W$_3$TaMo$_2$Al$_2$ (space group #25)
functional: LDA
density of states within about 0.4 eV of the Fermi level: 0.360 states/eV per atom

HfTaSe (space group #129)
functional: r²SCAN+D3(BJ)-ATM
density of states within about 0.4 eV of the Fermi level: 0.529 states/eV per atom

ZrV4Mo (space group F-43m), Ta substituting for V, 1 in 16
functional: HSE06
density of states within about 0.4 eV of the Fermi level: 0.894 states/eV per atom

Zr$_3$Ni$_4$Ge$_2$Si$_2$ (space group #71)
functional: PBEsol
density of states within about 0.4 eV of the Fermi level: 0.408 states/eV per atom
shear modulus (Hill average): 109.6 GPa
Young's modulus (Hill average): 272.5 GPa
Poisson's ratio (Hill average): 0.243
longitudinal speed of sound in a polycrystal: 6.562 km/s
transverse speed of sound in a polycrystal: 3.822 km/s

La$_2$SbSe (space group #123)
functional: r2SCAN
density of states within about 0.4 eV of the Fermi level: 0.424 states/eV per atom

PdNiAu$_2$Sn$_4$ (space group #10), Sn-site Ge (6-fold site), substituted fraction x = 1/16
functional: AM05
density of states within about 0.4 eV of the Fermi level: 0.420 states/eV per atom

V2PdAuS4 (space group P-3m1), In substituting for V, 1 in 8
functional: r²SCAN+rVV10
density of states within about 0.4 eV of the Fermi level: 0.339 states/eV per atom
spin polarisation near the Fermi level: 1.70 %
net spin moment of the cell: 2.752 μB
largest spin moment on one atom: 1.033 μB

Sc5Sb4Se (space group Immm), neutral Sb interstitial, 30-atom cell
functional: HSE06
density of states within about 0.4 eV of the Fermi level: 0.211 states/eV per atom